full-Heusler Fe2CrGa by r2SCAN + spin-orbit coupling -> magnetic anisotropy constant 0.22 MJ/m³, magnetic anisotropy energy 0.022 meV per magnetic atom
cobalt palladium iridium oxide CoPdIrO6 (space group P-31c), 193Ir nuclear gamma resonance (NGR) spectrum by r2SCAN -> quadrupole splitting (Ir) 1.62 mm/s, field gradient Vzz (Ir) 10.5 ×10²¹ V/m², field gradient's asymmetry (Ir) 0.00
rock-salt PbSe (space group Fm-3m), Se on Pb's site by HSE06 -> transition level above valence band (+2/0) 0.06 eV, transition level below conduction band (+2/0) 0.66 eV, transition level above valence band (0/-2) 0.21 eV, transition level below conduction band (0/-2) 0.51 eV
Ti2Zn3 (space group I4/mmm) by r2SCAN -> Curie Weiss temperature 260 K
lithium cerium plutonium sulfide Li3Ce2PuS6 (space group C2/m) by r2SCAN shifted to the HSE06 gap -> refractive index at 589 nm (nearly perpendicular to the ab plane) 2.19, refractive index at 589 nm (at 4° from a) 2.36, refractive index at 589 nm (along b) 2.41
lanthanum iridium oxide La5Ir2O12 (space group C2/m), 193Ir nuclear gamma resonance (NGR) spectrum by r2SCAN -> quadrupole splitting (Ir) -2.06 mm/s, field gradient Vzz (Ir) -13.2 ×10²¹ V/m², field gradient's asymmetry (Ir) 0.24
InSbS (space group Cm) by r2SCAN+rVV10 -> rms displacement at 298 K (In, a) 0.122 Å, rms displacement at 298 K (In, b) 0.110 Å, rms displacement at 298 K (In, c) 0.132 Å, rms displacement at 298 K (Sb, a) 0.115 Å, rms displacement at 298 K (Sb, b) 0.109 Å, rms displacement at 298 K (Sb, c) 0.117 Å
bismuth aluminum sulfide BiAlS3 (space group P21/c) by r2SCAN + spin-orbit coupling -> undoped Seebeck coefficient (second, 900 K) 95 μV/K
Na2Ga2GeO6 (space group C2/m), Al substitutional on Ge, growth conditions most conducive to defect formation by r2SCAN with HSE06 band edges (remark: further charges may be stable) -> formation energy with Fermi level at valence band top (charge 0) 1.57 eV, formation energy with Fermi level at valence band top (charge -1) 3.22 eV
intermetallic HfRhAu (space group P4/nmm), 197Au nuclear gamma resonance (NGR) spectrum by r2SCAN -> quadrupole splitting (Au) -2.06 mm/s, field gradient Vzz (Au) -19.4 ×10²¹ V/m², field gradient's asymmetry (Au) 0.00
intermetallic HfFeNiAl (space group F-43m) by r2SCAN + spin-orbit coupling -> orbital moments (spins along c, Fe) 0.033 μB
titanium oxide Ti5O9 (space group P-1) by r2SCAN+U shifted to the HSE06 gap -> direct absorption at 589 nm 19 per μm
Ca2Ag5F12 (space group P-1) by r2SCAN shifted to the HSE06 gap -> direct absorption at 589 nm 30 per μm
strontium gold silicide SrAu6Si (space group R-3m) by r2SCAN -> quadrupole coupling size (Au) 208 MHz, highest NQR line (Au) 105 MHz
ordered CuInSe1.5S0.5 (space group C2) by GW (G₀W₀@HSE06) -> computed band gap 1.14 eV; vs measured: CuInSe1.5S0.5 (alloy, I-42d): band gap 1.0 eV (film, spray pyrolysis)
zirconium tantalum carbide Zr4TaC4 (space group I4/m) by r2SCAN -> computed band gap with spin-orbit coupling 0.00 eV
Sc8Au2C3N3 (space group P-3m1), 197Au nuclear gamma resonance (NGR) spectrum by r2SCAN -> quadrupole splitting (Au) 1.81 mm/s, field gradient Vzz (Au) 17.0 ×10²¹ V/m², field gradient's asymmetry (Au) 0.00
intermetallic Ca3MgAu2 (space group Immm), 197Au nuclear gamma resonance (NGR) spectrum by r2SCAN -> quadrupole splitting (Au) 1.11 mm/s, field gradient Vzz (Au) 9.23 ×10²¹ V/m², field gradient's asymmetry (Au) 0.94
monoclinic Ga2O3, Hf substitutional on Ga next to an O vacancy defect by r2SCAN -> binding energy (positive if they attract) (Hf_Ga(+1) + v_O(0) → Hf_Ga–v_O(+1)) -0.55 eV
intermetallic BaIrAl2 (space group R3m) by r2SCAN -> field gradient Vzz (Ir) 28.7 ×10²¹ V/m², field gradient's asymmetry (Ir) 0.00
cesium gallium oxide Cs9GaO4 (space group I4/mcm) by r2SCAN+rVV10 -> energy above hull 0.0 meV/atom, cohesive energy 2.73 eV/atom
CdO (space group R3m), holes by HSE06 + spin-orbit coupling -> highest power factor over relaxation time (300 K) 12 ×10¹⁰ W/(m K² s), highest power factor over relaxation time (600 K) 34 ×10¹⁰ W/(m K² s), highest power factor over relaxation time (900 K) 56 ×10¹⁰ W/(m K² s)
intermetallic MgCuAu2 (space group P4/mmm) by r2SCAN -> field gradient Vzz (Au) -10.3 ×10²¹ V/m², field gradient's asymmetry (Au) 0.46, quadrupole coupling size (Au) 136 MHz, highest NQR line (Au) 70.2 MHz
CaB4S7 (space group Pmn21), B self-interstitial, growth conditions most conducive to defect formation by r2SCAN with HSE06 band edges (remark: further charges may be stable) -> formation energy with Fermi level at valence band top (charge +3) -1.31 eV, formation energy with Fermi level at valence band top (charge +2) -0.54 eV, formation energy with Fermi level at valence band top (charge +1) 1.28 eV, formation energy with Fermi level at valence band top (charge 0) 3.70 eV, formation energy with Fermi level at valence band top (charge -1) 5.55 eV, formation energy with Fermi level at valence band top (charge -2) 9.10 eV